Simulation summary

formula  symmetry  system  method  remark  γ_surf [J/m2]
WSiGe  P3212  (0001) facet, slab thickness = 8.9 Å  SevenNet-l3i5 (machine-learned potential)  -  1.24
LiAlO2  P41212  (001) facet, slab thickness = 7.8 Å  SevenNet-0 (machine-learned potential)  -  1.56
GeSi2N4  P21/m  (010) surface, 7.4 Å film  PBE  doubtful: it includes the strain energy of another functional's geometry  2.39
TaGe2  P6222  (0001) surface, 4.5 Å film  PET-OMat-S (machine-learned potential)  -  1.47
HfZrSi2  Pmn21  (100) surface, 7.5 Å film  PET-OMAD-S (machine-learned potential)  -  2.00
TiRhCoAl  P4mm  (110) facet, slab thickness = 6.4 Å  PBEsol  -  1.95
ordered Hf0.25Ti0.75  Imm2  (100) facet, slab thickness = 6.0 Å  PBEsol  -  2.03
TiNiSi4  R-3m  (11-20) facet, slab thickness = 7.3 Å  PBEsol  -  1.64